Computed values

Within PBEsol, CdAlPS (R3m, #160) is found to have a static ε_r of 10.1. Mn4CoNi7Al4 (P-43m, #215) was studied in r2SCAN, where its net magnetic moment μ equals 1.24 Bohr magnetons per atom.